monoclinic Ga₂Se₂S₃ (Cm) was studied in PBEsol (remark: doubtful: the cell and its end members may not have kept one structure), where its excess enthalpy over a mechanical mixture of I4/m Ga₂Se₅ and I4/m Ga₂S₅ equals -43.88 meV per atom.

monoclinic Ga₂Se₃S₂ (Cm) was studied in SCAN (remark: doubtful: it includes the strain energy of another functional's geometry), where its excess enthalpy over a mechanical mixture of I4/m Ga₂Se₅ and I4/m Ga₂S₅ equals -36.57 meV per atom.